Formula & Method & Remark & Electronic dielectric constant & Static dielectric constant \\
\hline
Y13.1Hf11.7Zr10.7O64.5 glass & r2SCAN+rVV10 & a learned potential made the glass & 4.27 & 21.4 \\
amorphous Ta33W31Ba19Ti17 oxide & r2SCAN+rVV10 & a learned potential made the glass & 3.72 & 15.8 \\